Be3Mg2YSi3 [P-6m2] by r2SCAN meta-GGA -> total magnetic moment per atom 0.00 μB per atom
Ru6Ta7B8 [P6/m] by r2SCAN meta-GGA -> mass density 13.34 g cm⁻³, formation energy ΔE_cp relative to the most competing phases -14 meV atom⁻¹, cohesive energy per atom 7.52 eV/atom, electronic density of states at the Fermi level N(E_F) 0.43 per eV per atom